Simulation summary

1. Mo(CO)(NO) on Mo(111): rev-vdW-DF2 (remark: this method missed its lab check; some starts fell apart, so it may be short-lived) formation energy referenced to solid Mo and gas-phase CH<sub>4</sub>, H<sub>2</sub>O, NH<sub>3</sub> and H<sub>2</sub> 1.62 eV
2. Si-terminated TiSi(210) slab with Ti(CH<sub>2</sub>)(CH<sub>3</sub>) adsorbed (bulk axes b < c < a): r²SCAN+rVV10//rev-vdW-DF2 (remark: the same calculation in rev-vdW-DF2 missed its lab check) E<sub>f</sub> [reference phases: Ti(s), CH<sub>4</sub>(g), H<sub>2</sub>(g)] 1.06 eV
3. Ru(0001) surface with adsorbed Ru(CH<sub>3</sub>C(CH)C(CH<sub>2</sub>)CH<sub>3</sub>): RPBE//rev-vdW-DF2 (remark: the same calculation in rev-vdW-DF2 missed its lab check) E<sub>f</sub> [reference phases: Ru(s), CH<sub>4</sub>(g), H<sub>2</sub>(g)] 7.29 eV
4. CH<sub>2</sub>OH adsorbed on the Si-terminated NbSi<sub>2</sub>(10-12) surface: RPBE//rev-vdW-DF2 (remark: the same calculation in rev-vdW-DF2 missed its lab check) reaction energy to form it from the gases CH<sub>4</sub>, H<sub>2</sub>O and H<sub>2</sub> 1.45 eV
5. Ir(cod) adsorbed on Ir(111), cod: 1,5-cyclooctadiene: r²SCAN+rVV10//rev-vdW-DF2 (remark: the same calculation in rev-vdW-DF2 missed its lab check) E<sub>f</sub> [reference phases: Ir(s), CH<sub>4</sub>(g), H<sub>2</sub>(g)] 7.26 eV
6. fluorine incorporated in place of oxygen in a low-density amorphous InGaZnO<sub>4</sub> network (mass density 5.53 g/cm³), averaged over sites, E<sub>F</sub> = CBM, ½F<sub>2</sub> and ½O<sub>2</sub> references: DD-PBE0 (remark: a learned potential made the glass; not checked against measurements; some of its traps are shallow in r2SCAN, and may ionise in a larger cell) energy required to form the defect in charge state -1 -0.28 eV
7. CH<sub>3</sub>N(C)CH(O)CHN(C)CH<sub>3</sub> on Co(0001): optB88-vdW//rev-vdW-DF2 (remark: the same calculation in rev-vdW-DF2 missed its lab check) formation energy relative to CH<sub>4</sub>(g), NH<sub>3</sub>(g), H<sub>2</sub>O(g) and H<sub>2</sub>(g) 7.28 eV
8. substitutional F at the O site in a-InGaZnO with In:Ga:Zn = 4:1:1, fourfold O site in the pristine host with Zn at 2.02 Å and In at 2.16, 2.16 and 2.39 Å, E<sub>F</sub> = E<sub>C</sub>, ½F<sub>2</sub> and ½O<sub>2</sub> as references: r²SCAN (remark: a learned potential made the glass; not checked against measurements; one site in one model; in a larger cell the conduction band may take its electrons) energy required to form the defect in charge state -1 0.59 eV
9. +2 charge state of the peroxide created when holes self-trap in amorphous 1:3:2 In-Ga-Zn oxide, on atoms within a few Å of an O site at the top of the valence band, originally bonded to Zn at 1.93 Å, Zn at 2.07 Å, In at 2.09 Å, Zn at 2.14 Å, Fermi level at the conduction band minimum, against the perfect film: HISS (remark: a learned potential made the glass; not checked against measurements, and a related check on crystals missed; one site in one model) energy required to form the defect in charge state +2 5.43 eV
10. vacant O site near the boundary between non-crystalline HfO<sub>2</sub> and non-crystalline InGaZnO<sub>4</sub>, 0.0 Å into the amorphous HfO2 from interface 1, at a site bonded to 2 Hf + 1 In + 1 Zn, Fermi level at the VBM of amorphous InGaZnO4, against O2 molecules: r²SCAN (remark: one site in one model; includes a wider rearrangement of the stack; not checked against measurements) formation energy of the 0 charge state 3.67 eV
11. CH<sub>3</sub>CCH<sub>2</sub>N(CH<sub>3</sub>)CH<sub>3</sub> on Ni/Si-terminated NiSi(111): RPBE//rev-vdW-DF2 (remark: the same calculation in rev-vdW-DF2 missed its lab check) reaction energy to form it from the gases CH<sub>4</sub>, NH<sub>3</sub> and H<sub>2</sub> 5.31 eV
12. SiH<sub>3</sub> adsorbed on the Si-terminated TaSi<sub>2</sub>(10-12) surface: RPBE//rev-vdW-DF2 (remark: the same calculation in rev-vdW-DF2 missed its lab check) ΔE<sub>f</sub> [SiH<sub>4</sub>(g)/H<sub>2</sub>(g) reference] -0.37 eV
13. H interstitial at SiO<sub>2</sub>/polar GaN interfaces, 5.0 Å into the GaN from interface 1, the Ga face, (0001), of GaN against SiO2, bonded to 1 N at charge +1, bonded to 3 Ga at charge -1, Fermi level at the VBM of GaN, against H2 molecules: HSE06 (remark: one site in one model; not checked against measurements) formation energy of the +1 charge state -0.81 eV, formation energy of the 0 charge state 2.98 eV, formation energy of the -1 charge state 4.89 eV
14. molecular O<sub>2</sub> interstitial defect in amorphous InGaO (In/Ga = 3/1), relative to gas-phase O<sub>2</sub> with the Fermi level at the bottom of the conduction band, in the configuration beside a void that for defect charge 0 is triplet O<sub>2</sub>, one oxygen atom bonded to indium at 2.64 Å and the other to no metal: r²SCAN (remark: a learned potential made the glass; not checked against measurements, and a related check on crystals missed; without dispersion; one site in one model) energy required to form the defect in charge state 0 1.23 eV, energy required to form the defect in charge state -1 0.91 eV, energy required to form the defect in charge state -2 0.78 eV
15. TaI adsorbed on the Al-terminated Al<sub>3</sub>Ta(110) surface: RPBE//rev-vdW-DF2 (remark: the same calculation in rev-vdW-DF2 missed its lab check) E<sub>f</sub> [reference phases: Ta(s), HI(g), H<sub>2</sub>(g)] -0.07 eV
16. molecular N<sub>2</sub> interstitial defect in a-In<sub>2</sub>O<sub>3</sub>, void-adjacent site average, E<sub>F</sub> = E<sub>CBM</sub>, vs. N<sub>2</sub>(g): r²SCAN (remark: a learned potential made the glass; not checked against measurements; without dispersion) energy required to form the defect in charge state 0 1.11 eV
17. Ni(CO)2 adsorbed on Al/Ni-terminated NiAl(110) precovered with 5.3 Al(CH3) per nm², 0.94 nm² cell: rev-vdW-DF2 (remark: this method missed its lab check on clean surfaces) reaction energy to form it from solid nickel and gaseous CH<sub>4</sub>, H<sub>2</sub>O and H<sub>2</sub> 2.53 eV, change in adsorption energy relative to the clean surface (positive = weaker binding) -0.53 eV
18. NH<sub>2</sub> on W(110): optB88-vdW//rev-vdW-DF2 (remark: the same calculation in rev-vdW-DF2 missed its lab check) ΔE<sub>f</sub> [NH<sub>3</sub>(g)/H<sub>2</sub>(g) reference] -1.36 eV
19. N-for-O substitution in amorphous In-Ga oxide with 1 In to every 2 Ga, at an O site originally bonded to Ga at 1.79 Å, Ga at 1.83 Å, Fermi level at the conduction band minimum, against ½N2 and ½O2: HISS (remark: a learned potential made the glass; not checked against measurements, and a related check on crystals missed; a single hole may be bound too weakly; one site in one model) energy required to form the defect in charge state 0 4.70 eV
20. COOH adsorbed on Cu(111): RPBE//rev-vdW-DF2 (remark: the same calculation in rev-vdW-DF2 missed its lab check) reaction energy to form it from the gases H<sub>2</sub>O, CH<sub>4</sub> and H<sub>2</sub> 2.91 eV
21. Al(N(CH3)3) adsorbed on Rh(111) precovered with 11.9 AlF per nm², slab cell with a surface area of 1.01 nm²: r²SCAN+rVV10//rev-vdW-DF2 (remark: the same calculation in rev-vdW-DF2 missed its lab check on clean surfaces; the layer rearranges into a higher form than its reference, and a lower one may exist; the search may have missed a lower arrangement of the layer; the slab's lower magnetic state isn't used) reaction energy to form it from solid aluminum and gaseous CH<sub>4</sub>, NH<sub>3</sub> and H<sub>2</sub> 3.39 eV, change in adsorption energy relative to the clean surface (positive = weaker binding) 3.39 eV
22. SiCl<sub>2</sub>SiCl<sub>3</sub> on the Si-terminated (021) facet of TiSi<sub>2</sub> in the C49 structure (axis convention a < c < b): r²SCAN+rVV10//rev-vdW-DF2 (remark: the same calculation in rev-vdW-DF2 missed its lab check) reaction energy to form it from the gases HCl, SiH<sub>4</sub> and H<sub>2</sub> -5.12 eV
23. interstitial-type O defect near the boundary of non-crystalline Al<sub>2</sub>O<sub>3</sub> on non-crystalline InGaZnO<sub>4</sub>, within amorphous InGaZnO<sub>4</sub>, 2.3 Å off interface 1, attached to 2 O in charge state q = +2, to 2 Ga and 1 Zn in charge state q = -2, electron chemical potential at the VBM of a-InGaZnO<sub>4</sub>, O<sub>2</sub> molecules as reference: r²SCAN (remark: one site in one model; includes a wider rearrangement of the stack; not checked against measurements) formation energy of the +2 charge state 0.48 eV
24. CH<sub>3</sub>CH(C)NCHCNCCH<sub>2</sub> on Ni(111): optB88-vdW//rev-vdW-DF2 (remark: the same calculation in rev-vdW-DF2 missed its lab check) reaction energy to form it from the gases CH<sub>4</sub>, NH<sub>3</sub> and H<sub>2</sub> 8.96 eV